{"compound": "Rb2NaAs", "space_group": "P63/mmc", "system": "Te substituting for As, 1 in 8", "method": "DFT-r2SCAN", "lattice parameter a [Å]": 5.465, "lattice parameter c [Å]": 11.43, "average of the 3 shortest interatomic distances from the doping site [Å]": 3.355, "change in average atomic volume [%]": 2.958}
{"compound": "SC16 gallium arsenide", "system": "indium-on-gallium substitution, 1 in 16", "method": "DFT-r2SCAN", "lattice parameter a [Å]": 6.994, "average of the 4 shortest interatomic distances from the doping site [Å]": 2.637, "change in average atomic volume [%]": 1.394}
{"compound": "InGa4AlSb6", "space_group": "P2", "system": "Te substituting for Sb (next to 1 Al, 2 Ga and 1 In), 1 in 24", "method": "DFT-r2SCAN", "lattice parameter a [Å]": 6.227, "lattice parameter b [Å]": 6.231, "lattice parameter c [Å]": 9.863, "average of the 4 shortest interatomic distances from the doping site [Å]": 2.812, "change in average atomic volume [%]": 1.054}
{"compound": "Ag2 Au9 Sr3", "space_group": "C2/m", "method": "DFT-r2SCAN", "lattice parameter a [Å]": 14.51, "lattice parameter b [Å]": 9.918, "lattice parameter c [Å]": 4.586}
{"compound": "Au5In", "space_group": "R32", "system": "Al substituting for In, 1 in 4", "method": "DFT-r2SCAN", "lattice parameter a [Å]": 5.008, "lattice parameter c [Å]": 14.85, "average of the 12 shortest interatomic distances from the doping site [Å]": 2.878, "change in average atomic volume [%]": -1.377}
{"compound": "O2 Sc1 Y1", "space_group": "R-3m", "system": "bismuth-on-scandium substitution, 1 in 7", "method": "DFT-r2SCAN", "lattice parameter a [Å]": 3.528, "lattice parameter c [Å]": 18.69, "average of the 2 shortest interatomic distances from the doping site [Å]": 2.387, "change in average atomic volume [%]": 0.536}
{"compound": "Ag2 F6 Mn1", "space_group": "C2/m", "system": "oxygen-on-fluorine substitution (site 2 of 2), 5.56% O", "method": "DFT-PBEsol", "lattice parameter a [Å]": 5.459, "lattice parameter b [Å]": 9.214, "lattice parameter c [Å]": 4.758, "mean nearest-neighbor distance d_NN of the dopant site [Å]": 1.707, "change in average atomic volume [%]": -2.071}
{"compound": "A15 V₃Ni", "system": "antimony-on-nickel substitution, 12.5% Sb", "method": "DFT-r2SCAN", "lattice parameter a [Å]": 4.675, "average of the 12 shortest interatomic distances from the doping site [Å]": 2.683, "change in average atomic volume [%]": 2.551}
{"compound": "Al1 Cu5 P1", "space_group": "P4/mmm", "method": "DFT-r2SCAN", "lattice parameter a [Å]": 3.798, "lattice parameter c [Å]": 6.163}
{"compound": "Zn3Ga2Ge3N8", "space_group": "P-4", "system": "P substituting for N (next to 1 Ga, 2 Ge and 1 Zn), 1 in 16", "method": "DFT-r2SCAN", "lattice parameter a [Å]": 4.597, "lattice parameter c [Å]": 8.954, "average of the 4 shortest interatomic distances from the doping site [Å]": 2.211, "change in average atomic volume [%]": 4.014}
{"compound": "CmO₂", "space_group": "Fm-3m", "system": "fluorine-on-oxygen substitution, 1 in 16", "method": "DFT-PBEsol", "lattice parameter a [Å]": 5.381, "average of the 4 shortest interatomic distances from the doping site [Å]": 2.391, "change in average atomic volume [%]": 1.332}
{"compound": "Al1 Pt7", "space_group": "Fm-3m", "method": "DFT-r2SCAN", "lattice parameter a [Å]": 7.839}
{"compound": "ZrSiO4", "space_group": "I41/amd", "system": "Ce substituting for Zr, 1 in 6", "method": "DFT-r2SCAN", "lattice parameter a [Å]": 6.687, "lattice parameter c [Å]": 6.025, "average of the 8 shortest interatomic distances from the doping site [Å]": 2.306, "change in average atomic volume [%]": 2.552}
{"compound": "ordered Ga₀.₃₇₅Al₀.₆₂₅P₀.₆₂₅Sb₀.₃₇₅", "space_group": "Pmm2", "method": "DFT-r2SCAN", "lattice parameter a [Å]": 4.048, "lattice parameter b [Å]": 4.050, "lattice parameter c [Å]": 22.90}
{"compound": "Au1 La2 Sb4", "space_group": "P-4m2", "system": "tin-on-antimony substitution (site 2 of 3), 6.25% Sn", "method": "DFT-r2SCAN", "remark": "doubtful: differences from other cells or methods may come from unequal k-meshes, smearings or other settings", "lattice parameter a [Å]": 4.497, "lattice parameter c [Å]": 10.12, "average of the 8 shortest interatomic distances from the doping site [Å]": 3.327, "change in average atomic volume [%]": 0.016}
{"compound": "Ag2 Sb1 Sn1 Te4", "space_group": "P2/m", "system": "manganese-on-antimony substitution, 1 in 4", "method": "DFT-r2SCAN", "lattice parameter a [Å]": 7.381, "lattice parameter b [Å]": 4.274, "lattice parameter c [Å]": 7.423, "average of the 6 shortest interatomic distances from the doping site [Å]": 2.952, "change in average atomic volume [%]": -1.638}
{"compound": "PrAu2Si2", "space_group": "I4/mmm", "method": "DFT-PBEsol", "lattice parameter a [Å]": 4.249, "lattice parameter c [Å]": 10.25, "theoretical density [g/cc]": 10.60, "mean nearest-neighbour (NN) spacing [Å]": 2.591, "minimum nearest-neighbour distance [Å]": 2.320, "expt.": "a = 4.303, c = 10.19 Å (ThCr2Si2 type, X-ray powder diffraction)"}
{"compound": "Sc6Se2S3", "space_group": "C2/m", "method": "DFT-r2SCAN", "lattice parameter a [Å]": 6.407, "lattice parameter b [Å]": 11.09, "lattice parameter c [Å]": 6.501, "theoretical density [g/cc]": 3.992, "mean nearest-neighbour (NN) spacing [Å]": 2.574, "conventional unit-cell parameter β [°]": 109.4}
{"compound": "F2 N2 Zn1", "space_group": "C2/m", "system": "carbon-on-nitrogen substitution, 1 in 14", "method": "rVV10", "lattice parameter a [Å]": 5.602, "lattice parameter b [Å]": 3.235, "lattice parameter c [Å]": 7.795, "mean nearest-neighbor distance d_NN of the dopant site [Å]": 1.170, "change in average atomic volume [%]": 0.113}
{"compound": "Hf2 Pt1 S5 Se1", "space_group": "P3m1", "method": "r²SCAN+D3(BJ)", "lattice parameter a [Å]": 3.610, "lattice parameter c [Å]": 17.07}
{"compound": "Na3H2I", "space_group": "Immm", "method": "DFT-HSE06", "lattice parameter a [Å]": 4.313, "lattice parameter b [Å]": 4.713, "lattice parameter c [Å]": 12.10, "theoretical density [g/cc]": 2.672, "mean nearest-neighbour (NN) spacing [Å]": 2.478, "minimum nearest-neighbour distance [Å]": 2.315}
{"compound": "ordered K₀.₅Na₀.₅RuO₃", "space_group": "C2/c", "system": "cesium-on-potassium substitution, 1 in 4", "method": "DFT-HSE06", "remark": "not the ground state", "lattice parameter a [Å]": 8.202, "lattice parameter b [Å]": 14.03, "lattice parameter c [Å]": 7.022, "average of the 6 shortest interatomic distances from the doping site [Å]": 2.931, "change in average atomic volume [%]": 4.208}
{"compound": "Ir1 Ru1 Y4", "space_group": "C2/c", "method": "DFT-r2SCAN", "lattice parameter a [Å]": 8.969, "lattice parameter b [Å]": 12.96, "lattice parameter c [Å]": 6.344}
{"compound": "C1 Sc1 Sn1 Zr1", "space_group": "P-3m1", "method": "DFT-r2SCAN", "lattice parameter a [Å]": 3.382, "lattice parameter c [Å]": 14.68}